DFT results

LAK on r2SCAN geometries gives an In atom (bonded to 6 O; 2.03 Å from the defect) at an O vacancy (charge +2; the missing O was bonded to 3 In and 1 Ga; nearest metals In at 2.0 Å, Ga at 2.2 Å, In at 2.4 Å, In at 2.8 Å and Zn at 3.5 Å) in low-density amorphous structure of InGaZnO4 at 4.75 grams per cubic centimetre (remark: such values missed their lab check, which had only other elements; a learned potential made the glass) a C_Q (e²qQ/h) of ¹¹⁵In of 317 MHz.
LAK on r2SCAN geometries predicts that an In atom (bonded to 6 O; 2.89 Å from the defect) at interstitial H (charge +1; as a hydroxyl; nearest metals In at 2.5 Å, In at 2.6 Å, In at 2.8 Å, In at 2.9 Å and In at 2.9 Å) in indium gallium oxide (amorphous, 3 In per 1 Ga) (remark: such values missed their lab check, which had only other elements; a learned potential made the glass; the sign means little, as η is near 1) has a C_Q (e²qQ/h) of ¹¹⁵In of -187 MHz.
HSE06 on r2SCAN geometries gives an In atom (bonded to 5 O; to 6 O without the defect; 3.03 Å from the defect) at an O vacancy (charge +2; the missing O was bonded to 4 In; nearest metals In at 1.9 Å, In at 2.3 Å, In at 2.6 Å, In at 2.8 Å and In at 3.0 Å) in amorphous-phase In2O3 (remark: such values missed their lab check, which had only other elements; a learned potential made the glass) a C_Q (e²qQ/h) of ¹¹⁵In of 199 MHz.
HSE06 on r2SCAN geometries predicts that an In atom (bonded to 6 O; 2.72 Å from the defect) at an O vacancy holding one H (charge -1; as H on metal; the missing O was bonded to 1 In, 1 Ga and 2 Zn; nearest metals In at 1.4 Å, In at 2.1 Å, In at 2.1 Å, Zn at 3.0 Å and Ga at 3.4 Å) in amorphous In-Ga-Zn oxide (In:Ga:Zn = 4:2:3) (remark: such values missed their lab check, which had only other elements; a learned potential made the glass; metals trap two of the electrons, and in HSE06 such forms are almost never as stable as charge +1; the sign means little, as η is near 1) has a C_Q (e²qQ/h) of ¹¹⁵In of -148 MHz.